Compound & Symmetry & Case & Method & Remark & Result \\
\hline
Cd4HgS2Se3 & Cm & neutral Se vacancy (next to 3 Cd and 1 Hg), 30-atom cell & HSE06 & - & computed largest spacing between adjacent energy levels near the Fermi level 0.909 eV; computed occupied-unoccupied gap 0.909 eV \\
monoclinic Cd5Zn5S8Se2 & Cm & neutral missing Zn atom (v_Zn) (site 5 of 5), 40-site supercell & r2SCAN+rVV10 & doubtful: the moment doesn't fit the electron count, so bands are partly filled on this k-mesh & total magnetization of the cell 1.166 μ_B; maximum site-projected spin moment 0.234 μ_B \\
tetragonal Ba3Nb2S7 (barium niobium sulfide) & I4/mmm & - & r2SCAN+SOC & - & electronic DOS in a window of about ±0.4 eV centered on the Fermi energy 0.262 states/eV per atom \\
orthorhombic FeCd6 intermetallic & Cmcm & - & LAK & - & optical reflectivity at a wavelength of 589 nm 67.47 %; RI at 589 nm 2.896; 589 nm extinction coefficient 4.520; RI at 193 nm 0.355; 193 nm extinction coefficient 1.663 \\
monoclinic Ta3Nb3Ga2N2 (tantalum niobium gallium nitride) & Cm & - & r2SCAN & - & mean atomic volume 14.4 Å³ per atom \\
orthorhombic PdAg2 intermetallic & Pnma & (001) slab, 18.1 Å thick film & PBEsol & - & work function Φ 4.75 eV \\
Rh3Pt7 intermetallic & - & film with its surfaces parallel to the (100) planes, ~14 Å thick ({110} of the parent cubic lattice), outermost Pt replaced by Au & HSE06 & - & work function Φ 4.83 eV \\
orthorhombic HfRhAl intermetallic & Pnma & (100) slab, 12.6 Å thick film & rev-vdW-DF2 & - & work function Φ 3.44 eV \\